Q: What does r2SCAN meta-GGA give for neutral antisite hafnium on the zinc sublattice (site 1 of 3) in HfPd6Zn5 (Cmmm) (36-atom cell, chemical potentials of the pure elements)?
A: The E_f is 0.4 eV.

Q: What does DFT-LDA give for a neutral vacancy on the lead sublattice (next to 5 S) in Pb6S4SeTe (Cm) (36-atom cell, chemical potentials of the pure elements) (remark: doubtful: it includes the strain energy of another functional's geometry)?
A: The E_f is 2.7 eV.

Task: estimate the r2SCAN meta-GGA result for a neutral vacancy on the aluminum sublattice in PtAuAl4 (P4/mmm) (24-atom cell, chemical potentials of the pure elements).
Answer: E_f 2.0 eV

Task: estimate the DFT-LDA result for a neutral vacancy on the zirconium sublattice in ZrTiPd (P4/mmm) (54-atom cell, chemical potentials of the pure elements) (remark: doubtful: it includes the strain energy of another functional's geometry).
Answer: E_f 3.8 eV

Task: estimate the r2SCAN+D3(BJ) result for a neutral Ba interstitial in Ba4PtO6 (R-3c) (44-atom cell, from the pure elements).
Answer: E_f 2.6 eV

Task: estimate the r2SCAN meta-GGA result for a neutral vacancy on the antimony sublattice in Sr2LaSbO6 (P21/c) (40-atom cell, chemical potentials of the pure elements).
Answer: E_f 13.4 eV

Q: What does MACE-MPA-0 (machine-learned potential) give for neutral antisite platinum on the rhodium sublattice in RhPtSi (F-43m) (48-atom cell, chemical potentials of the pure elements)?
A: The E_f is 0.2 eV.

Task: estimate the DFT (PBEsol) result for a neutral vacancy on the barium sublattice (next to 4 Ba and 4 Ca) in ordered Ba0.75Ca0.25 (Fm-3m) (32-atom simulation cell, Ba-rich chemical potentials).
Answer: E_f 0.9 eV